- CH₃C(CH)(CH₃)NH₂/Ru(0001) adsorption system: rev-vdW-DF2 closest C(ads)–Ru(surf) contact 2.07 angstrom, closest N(ads)–Ru(surf) contact 2.22 angstrom, d(C–H) in the adsorbate 1.16 angstrom, longest intra-adsorbate C-C bond length 1.54 angstrom, d(C–N) in the adsorbate 1.52 angstrom